Simulation summary

formation of Si(CH₂)(CH₃)₃ and NH₃ from Si(CH₃)₄ and NH₂ via gas-phase abstraction
functional: r2SCAN-D4//ωB97X-D3(BJ)
remark: the same calculation in ωB97M-V missed its lab check on activation energies
ΔH‡(298 K) relative to separated reactants on the doublet surface: 11.2 kJ mol⁻¹

reaction SiH3CH3* → CH3* + SiH3* on Si-terminated tetragonal MoSi2(112) precovered with 6.5 CH3 per nm², 1.24 nm² cell
functional: harmonic transition-state theory on rev-vdW-DF2
remark: this method missed its lab check on clean surfaces' barriers; the surface itself rearranges; the layer rearranges into a higher form than its reference, and a lower one may exist; the layer has a lower arrangement that the search missed; the barrier may be far too high, as the path may not begin at the reactant's lowest pose; counts from the reactant's rearranged layer; the top may be too high, as its layer is in a higher form than the reactant's; may include a further rebuilding of the surface
log10 kb (s⁻¹ per site, unit coverages) at 300 °C: -6.3

hydroxylated bixbyite Y2O3(111), with 3.1 bridging OH per nm², F atom (in C5HF6O2; bonded to C; one of 6 alike) of reacted hexafluoroacetylacetone (enol) (split into C5HF6O2 (on Y) and H (on O)), coverage 0.52 per nm²
functional: r2SCAN ΔSCF on r2SCAN+rVV10 geometries
remark: not checked against measurements; other products may be lower
core-level F 1s binding-energy shift relative to F bonded to C in gaseous Hhfac, a mean over 6 such atoms: -1.55 eV
initial-state part of the F 1s shift (relative to F bonded to C in gaseous Hhfac, a mean over 6 such atoms): -0.75 eV
final-state (screening) part of the F 1s shift (relative to F bonded to C in gaseous Hhfac, a mean over 6 such atoms): -0.80 eV

amorphous oxide of In and Zn in the atomic ratio 1:2, In atom (bonded to 5 O; to 6 O without the defect; 2.65 Å from the defect) at an O vacancy holding one H (charge +1; as H on metal; the missing O was bonded to 3 In and 2 Zn; nearest metals Zn at 1.9 Å, In at 2.1 Å, In at 2.5 Å, In at 2.7 Å and Zn at 2.7 Å)
functional: DFT-r2SCAN
remark: such values missed their lab check, which had only other elements; a learned potential made the glass
¹¹⁵In quadrupolar coupling constant C_Q: 291 MHz
quadrupolar asymmetry parameter ηQ: 0.41

Si dangling bond back-bonded to two Si and one O near the Al₂O₃/Si(001) interface, 0.6 Å into the Si from interface 1, the upper (001) face of Si against Al2O3, total charge 0, reaction: among the atoms of Si-H + HCl, a step that breaks Si-H and O-H and forms Si-Cl, Al-O and H-H
functional: r2SCAN + harmonic transition-state theory
remark: one path at one site in one model; a more direct path may be much lower; only H's modes are counted; no tunnelling; not checked against measurements
deuterium kinetic isotope effect (kH/kD) on the forward rate constant at 125 °C: 2.3
deuterium kinetic isotope effect (kH/kD) on the forward rate constant at 400 °C: 1.8

clean Cu(111), one impact of a neutral 50 eV Ar atom, incident at 30° from the normal, on a line that passes 0.53 Å from Cu at the top and 1.92 Å from Cu at the top, slab at 0 K, depths below the host's highest atom, negative above it
functional: r2SCAN molecular dynamics
remark: one trajectory, not a mean
net potential-energy increase ΔEp after 149.7 fs: 20.14 eV
net potential-energy increase ΔEp after 526.4 fs: 7.32 eV

cubic indium(III) oxide, zinc–fluorine defect pair (Zn_{In}–F_{O}), charge +1, spin 1/2, on the In site with 6 O at a mean 2.19 Å, about C1 symmetry, nucleus: F with 3 In at 2.18 to 2.35 Å, part of the defect, 3.65 Å from the atom with the most spin
functional: r2SCAN on HSE06 geometries
remark: in a test radical the isotropic part was over 25% off the all-electron value
Fermi contact hyperfine constant for ¹⁹F: -8.31 MHz
axial component b of the fluorine-19 hyperfine interaction (A∥ = a_iso + 2b): -0.22 MHz

oxidative attack of aqueous H₂O₂ on the Si–C bond of the Si(OH)F₂-CH₃ cluster used to model a low-κ organosilicate, 3 further explicit waters, etchant at 1 mol/L, multistep oxidation
functional: ωB97M-V/C-PCM//B3LYP-D4
remark: this method missed its lab check; in ωB97M-V/SMD it lies below a neighboring minimum, so is no barrier from that side
first transition-state free energy with respect to infinitely separated reactants (silicon–oxygen bond formation and hydrogen transfer, 25 °C): 55.4 kJ mol⁻¹

beta-silicon nitride, silicon–silicon defect pair (Si_{N}–Si_{N}), charge -1, spin 1/2, on the N site with 3 Si at a mean 1.73 Å and the N site with 3 Si at a mean 1.73 Å, about C1 symmetry, nucleus: N with 3 Si at 1.69 to 1.77 Å, 1.77 Å from the atom with the most spin
functional: r2SCAN on HSE06 geometries
remark: this charge is never the stable one
CQ(¹⁴N): -1.22 MHz
∫(ρ↑ − ρ↓) dV over the atom's Voronoi cell: 0.126 electrons

Ni₂Al₃ (space group #164), D513 structure, in shear on (11-20) along [0001], other stresses relaxed
functional: RPBE
remark: not checked against measurements; the indices depend on the axes' setting, which may be turned 180° about c from the usual one
engineering shear strain at peak shear stress: 19.2 %

corundum (aluminum oxide), gallium–carbon defect pair (Ga_{Al}–C_{O}), charge -1, spin 1/2, about C1 symmetry, nucleus: Al with 5 O at 1.87 to 2.08 Å and 1 C at 1.97 Å, 1.97 Å from the atom with the most spin
functional: DD-PBE0 on HSE06 geometries
aluminum-27 nuclear quadrupole coupling eQV_zz/h: -10.4 MHz
∫(ρ↑ − ρ↓) dV over the atom's Voronoi cell: 0.040 electrons

Al(C2H5)3 adsorbed on Al-terminated γ-TiAl(110) precovered with 2.9 CH3CH(CH3)O per nm², 1.37 nm² cell
functional: rev-vdW-DF2
remark: this method missed its lab check on clean surfaces; it may split as it lands
Ead (negative = bound): -1.02 eV

boundary diffusion of Sn in fcc Rh along the Σ11 (113)[1-10] symmetric tilt boundary
functional: DFT-r2SCAN
remark: this method missed its lab check
substitutional Sn energy relative to the most stable Sn site there: 0.00 eV
E(Sn_Rh + V_Rh pair) − E(most stable Sn state there): 1.01 eV

aluminum nitride, palladium replacing aluminum (Pd_{Al}), charge -2, spin 1/2, about Cs symmetry, nucleus: Al with 4 N at 1.82 to 1.92 Å, 3.09 Å from the atom with the most spin
functional: DD-PBE0 on HSE06 geometries
remark: the isotropic part lacks core polarization
isotropic hyperfine parameter a for ²⁷Al: -5.17 MHz
²⁷Al anisotropic hyperfine constant b (A∥ = a + 2b): 0.52 MHz

VO(OH)₂-OVO(OH)₂ cluster model of V₂O₅ at the second transition state of V–O cleavage by F⁻(aq), 3 further explicit waters, etchant at 1 mol/L, a path on which the metal first binds the new group; at this point: V-O breaks
functional: B3LYP-D4/C-PCM
remark: the vibrations don't confirm a saddle
V-O bond distance (bond to the leaving group): 3.336 Å
magnitude of the imaginary wavenumber: 18 cm-1

reaction HI* + F* → HF* + I* on Mo(110) precovered with 10.7 F per nm², 1.12 nm² cell
functional: harmonic transition-state theory on optB88-vdW//rev-vdW-DF2
remark: the same calculation in rev-vdW-DF2 missed its lab check on clean surfaces' barriers; an adsorbed state may be short-lived; the layer rearranges into a higher form than its reference, and a lower one may exist; the layer has a lower arrangement that the search missed
common logarithm of the rate constant of the forward reaction in s⁻¹ per site, at 200 °C and unit coverages: 9.7
common logarithm of the rate constant of the forward reaction in s⁻¹ per site, at 300 °C and unit coverages: 10.2
common logarithm of the rate constant of the forward reaction in s⁻¹ per site, at 400 °C and unit coverages: 10.5
log10 kb (s⁻¹ per site, unit coverages) at 300 °C: 3.4

aqueous-phase conversion of [Te(C₃H₂O₄)(OH)₅]⁻ to [TeO(C₃H₂O₄)(OH)₄]²⁻ with release of H⁺, ligand, in any protonation state: malonate
functional: PBE0-D3(BJ)/SMD//B3LYP-D4 with no outer waters and a literature proton hydration energy
remark: the same calculation in ωB97M-V/SMD missed its lab check; the method's mean absolute error on like measurements is 4.1 log units
acidity constant pK_a at 25 °C: 9.8

bare zinc-blende ZnS(110), surface Zn atom (bonded to 2 S, and to 2 Cl of the adsorbate; 0.3 Å below the adsorbate-free surface's top heavy atom) beside reacted SiCl4 (split into Cl3Si (on S and Zn) and Cl (on Zn)), coverage 0.82 per nm²
functional: r2SCAN+rVV10
remark: other products may be lower
smallest bonded Zn–S distance: 2.24 Å
maximum bond distance r_max(Zn–S): 2.27 Å
distance from Zn to the nearest Cl atom of the adsorbate: 2.39 Å
d_max(Zn–Cl) to the adsorbate: 2.43 Å

amorphous In-Ga-Zn oxide (In:Ga:Zn = 3:1:1), O atom (bonded to 1 In and 3 Ga; 2.52 Å from the defect) at an O vacancy (charge 0; the missing O was bonded to 1 In and 2 Ga; nearest metals In at 1.4 Å, Ga at 1.8 Å, Ga at 2.3 Å, In at 3.5 Å and In at 3.5 Å)
functional: DFT-r2SCAN
remark: such values missed their lab check; a learned potential made the glass; it may ionize in a larger cell; the sign means little, as η is near 1
C_Q(¹⁷O): 2.46 MHz
quadrupolar asymmetry parameter ηQ: 0.99

SiH₂N(CH₃)₂ adsorbed on CoSi₂(110) exposing both Co and Si atoms
functional: rev-vdW-DF2
shortest N-Si distance (adsorbate N, surface Si): 2.02 Å
shortest Si-Co distance (adsorbate Si, surface Co): 2.23 Å
nearest-neighbor distance from adsorbate Si to surface Si: 2.77 Å
r(C–N) within the adsorbate: 1.48 Å
r(N–Si) within the adsorbate: 1.91 Å
r(Si–H) within the adsorbate: 1.50 Å

interstitial silicon near the interface of SiO₂ on Si₃N₄, 0.5 Å into the amorphous SiO2 from interface 1, bonded to 1 N + 3 O at charge +2, bonded to 1 O + 1 Si at charge -1
functional: DFT-r2SCAN
remark: one site in one model; shallow levels aren't counted; includes a wider rearrangement of the stack; probably a metastable form; the defect moves or rebonds away from this site
stable charge state q at EF = EV (amorphous Si₃N₄): 2 e

gaseous Ba(OH), name: hydroxobarium
functional: binary-encounter-Bethe (BEB) theory on G0W0 levels//ωB97X-D3(BJ)
remark: not checked against measurements; too low, as an outer core shell is left out
Maxwellian-averaged ionization rate coefficient at an electron temperature of 2 eV: 8e-15 m³/s
Maxwellian-averaged ionization rate coefficient at an electron temperature of 3 eV: 2.2e-14 m³/s
Maxwellian-averaged ionization rate coefficient at an electron temperature of 5 eV: 5.7e-14 m³/s
Maxwellian-averaged ionization rate coefficient at an electron temperature of 10 eV: 1.3e-13 m³/s

β-gallium(III) oxide, vacancy–calcium defect pair (v_{O}–Ca_{Ga}), on the O site with 3 Ga neighbours at a mean 1.91 Å and the Ga site with 6 O neighbours at a mean 2.00 Å, net spin 0 μB at charge +1 and 1 μB at charge 0
functional: HISS
remark: one charge is never the lowest (negative U); one vibration describes it poorly; the host also self-traps holes; such values missed their lab check
spectral width of the emission at T = 0 K (h⁺ capture, initial q = 0): 0.52 eV

a Ga vacancy near the interface of SiO2 on the polar faces of Al0.25Ga0.75N, 5.8 Å into the Al0.25Ga0.75N from interface 1, the metal face, (0001), of Al0.25Ga0.75N against SiO2, at a site bonded to 4 N, Fermi level at the VBM of Al0.25Ga0.75N, against α-Ga
functional: DFT-HSE06
remark: one site in one model; not converged with the cell's size; an unsure charge correction; a hybrid's energy for a metal is a doubtful reference; not checked against measurements
defect formation energy in charge state -2: 10.38 eV
defect formation energy in charge state -3: 12.53 eV

amorphous ZnSnO₃ network, reaction Zn-O + NH3 → Zn-NH2 + H-O of one molecule with one Zn-O bond, lowest found in a search over such bonds
functional: r2SCAN on r2SCAN+rVV10 geometries
remark: the same calculation in r2SCAN+rVV10 missed its lab check on reaction energies; a learned potential made the glass; the search is unsure in glasses with a metal; the attacked bond doesn't fully break; includes a lasting rearrangement of the glass
ΔrE relative to the infinitely separated molecule and glass, negative if exoergic: 0.54 eV

[Ga(C₇H₆N₂)(OH)(H₂O)₄]²⁺ in aqueous solution, octahedral, singlet, ligand bound by 1 ring N, protonated at ring N; ligand, in any protonation state: benzimidazole
functional: ωB97M-V/SMD//B3LYP-D4 with no outer waters
ε_HOMO: -9.172 eV
LUMO energy level (E_LUMO, potentially a diffuse state): 0.289 eV
continuum-model energy of solvation: -893.2 kJ mol⁻¹
dipole moment in the center-of-mass frame: 18.41 D

Mg_4 cluster supported on a MoTe₂ monolayer, unreacted with the surface
functional: r2SCAN+rVV10 in VASP
remark: this method missed its lab check
E_upright/heaped − E_flat: 0.01 eV

vanadium aluminum carbide (space group #194), vacancy-assisted indium migration, on Al's site, paired with a vacancy of Al
functional: DFT-r2SCAN
In magnetic moment at the saddle point: 0 Bohr magnetons
saddle-point relaxation volume: 6.5 Å3
shortest In–V separation in the transition-state geometry: 2.71 Å
shortest In–Al separation in the transition-state geometry: 2.85 Å

gas-phase protolysis of the scandium complex Sc(N(CH₃)₂)3 by N₂H₄ to give Sc(N(CH₃)₂)2(NH₂NH) + HN(CH₃)₂
functional: ωB97X-D3(BJ)
internuclear separation of the reacting Sc–N bond in the first reactant: 2.00 Å
Mayer bond order of the reacting Sc-N bond in the first reactant: 0.88
Hirshfeld partial charge on the Sc atom of the first reactant: 0.68 e
r(H-N) for the reacting bond of reactant 2: 1.02 Å
MBO(H–N) for the reacting bond in the second reactant: 0.99

gaseous TaCl5(PH3), name: pentachloro(phosphine)tantalum
functional: binary-encounter-Bethe (BEB) theory on G0W0 levels//ωB97X-D3(BJ)
remark: not checked against measurements
maximum total electron-impact ionization cross section: 26.8 Å²
electron energy at the ionization cross section maximum: 66 eV

Nb₄N₃ (space group #139), boron diffusing interstitially, on the way B takes a site of N and pushes that atom out
functional: RPBE on rescaled r2SCAN geometries
remark: not checked against measurements; a lower path may have been missed
classical (001) in-plane migration barrier (no ZPE): 4.35 eV
diffusion barrier in the (001) plane with r2SCAN zero-point correction: 4.32 eV

hydroxylated (-111) face of monoclinic-phase ZrO₂ bearing 4.5 bridging OH groups per square nanometer, surface O atom (bonded to Zr, and to Si of the adsorbate; 0.4 Å above the adsorbate-free surface's top heavy atom) beside the adsorbed product of the step O-H* + SiH2Cl2 → O-SiH2Cl* + HCl, coverage 0.75 per nm²
functional: r2SCAN+rVV10
remark: the product may have lower forms
bond distance R(O–Zr): 2.05 Å
surface–adsorbate O–Si bond length: 1.63 Å